DFT results

At the HSE06 hybrid DFT level, the Zr_Hf–Oᵢ complex in m-hafnium dioxide (charge +1, spin 1/2, about C1 symmetry, nucleus: Hf with 7 O at 2.05 to 2.26 Å, 3.22 Å from the atom with the most spin) (remark: this charge is never the stable one) shows a Voronoi atomic spin population ρ of -0.002 electrons and an atomic d spin population ρd (PAW sphere) of -0.002 electrons.

At the RPBE on r²SCAN geometries level, Fe migration by the vacancy mechanism in VN [P-6m2] (on V's site, paired with a vacancy of V) (remark: the same calculation in r2SCAN missed its lab check) shows an activation energy for diffusion with a frozen-in vacancy concentration of 2.13 eV.

According to r²SCAN+rVV10 with HSE06 band edges, Gd_Al in ordered Ga₀.₅Al₀.₅Sb [P4̄m2, #115] (an ordered alloy, in the growth that favours it most, with chemical potentials relative to the elements of -2.44 eV for Gd and -0.1 eV for Al) (remark: the guest's 4f shell is frozen; not checked against measurements) has an E_form at the VBM (q = +2) of 3.10 eV, an E_form at the VBM (q = 0) of 2.47 eV and a defect formation energy with EF halfway between the VBM and CBM of 2.47 eV.

According to ωB97M-V/C-PCM//B3LYP-D4, nucleophilic cleavage of the Si–Br bond in Si(SiH₃)₃–Br (a cluster model for Si following a halogen etch) by the F⁻ anion in aqueous media (1 further explicit water, etchant at 1 mol/L, associative path) (remark: this method missed its lab check; no saddle was found, so a constrained structure stands in for it; with so few waters the separated reactants lie too high, so the etchant seems too reactive) has a ΔG‡(TS2) with respect to the separated reactants for Si–Br bond scission at 25 °C of -89.5 kJ mol⁻¹.

According to rev-vdW-DF2, the reaction Ru(cod)(CO)3* → Ru(cod)(CO)2* + CO* on Ru(0001) precovered with 7.5 NH per nm² (1.59 nm² cell, cod: 1,5-cyclooctadiene) (remark: this method missed its lab check on clean surfaces' barriers; the layer has a lower arrangement that the search missed) has an Ea,app (from the gas-phase reactant) of -3.08 eV.

At the PBEsol (partly with r²SCAN force constants) + T-matrix and Boltzmann transport level, Au_In in cubic indium(III) arsenide [F4̄3m, #216] (neutral, 2 unpaired electrons, 1e20 defects/cm³) (remark: the same calculation in r2SCAN missed its lab check; leaves out scattering by the defect's spin or reorientation; from a small supercell, whose images affect the defect strongly; the host's gap nearly or wholly closes in this functional) shows a phonon thermal conductivity degradation (T = 300 K) of 55 % and a thermal resistivity increment ΔW (300 K) of 58 m K/kW.

At the DFT (PBEsol) level, the antipolar Pbca phase of HfO₂ with Mg substituted on 3.12% of the cation sites and 1.56% of the O sites vacant for charge compensation (clamped to the polar phase's (001) plane at +2% biaxial strain, in its own lowest orientation, one quasi-random Hf31MgO63 cell) (remark: not checked against measurements) shows an energy referenced to the polar Pca21 film of -23.8 meV per formula unit.

According to r²SCAN+rVV10//rev-vdW-DF2, the reaction Si3H8* → SiH3SiH2SiH2* + H* on Ni-terminated δ-Ni2Si(100) (axes b < a < c) precovered with 2.9 CH2CHCH2 per nm² (1.05 nm² cell) (remark: not checked against measurements; the layer rearranges into a higher form than its reference, and a lower one may exist; an adsorbate has partly split; it may split as it lands) has a reaction energy for separately adsorbed reactants and products of -0.22 eV.